Crystal  Space group  Case  Functional  Remark  Result  lab value
monoclinic Li2MnO2F  Cc  -2% equibiaxial strain in (001)  DFT-PBEsol  doubtful: the gap is so narrow that the bands may be inverted  orientationally averaged effective hole mass (harmonic average) 1.758 m_0  -
monoclinic Ti4Se3Te5  Pm  -  DFT (LDA)  -  DOS within ~0.4 eV of EF 0.456 states/eV per atom  -
monoclinic intermetallic Ti4PtZn  C2/m  -  DFT (LDA)  -  ΔHf -0.45 eV atom⁻¹  -
Ti4CN3  Pm-3m  at 7.5 GPa  revPBE  -  volume 9.6 Å3/atom  -
Cd7S4Se3  R3m  -  PBEsol+D3(BJ)  -  average electron effective mass 0.09 m_0  -
trigonal Ba2GeTe3  P-3m1  -  TPSS  -  calculated minimum direct band gap 0.640 eV  -
orthorhombic mercury gallium sulfide HgGa2S4  Aem2  -  PET-MAD-S 1.6+D3(BJ) (machine-learned potential)  -  speed of sound (shear waves, polycrystal) 2.149 km s⁻¹; elastic-constant Debye temperature TD 253.1 K  -
monoclinic VPd3Ni2SiGe2  Pm  -  revPBE  -  net spin moment 0.19 μB per atom  -
zinc blende CdTe  F-43m  +3% (111) biaxial strain, out-of-plane dimension fixed  DFT-PBEsol  -  calculated E_gap 0.43 eV  unstrained CdTe (β, F-43m): band gap = 1.44 eV (300 K)
Ti3NbSe8  Pm-3m  at 4.5 GPa  RPBE  doubtful  DOS within ~0.4 eV of EF 0.990 states/eV per atom; spin polarization around the Fermi energy 36.60 %  -
hexagonal MnRh3B2C2  P-6m2  +1.2% [0001] uniaxial strain  PW91  -  DOS within ~0.2 eV of EF 0.292 states/eV per atom  -
GeS  -  2D sheet  vdW-DF2  -  VBM depth below vacuum 5.21 eV  -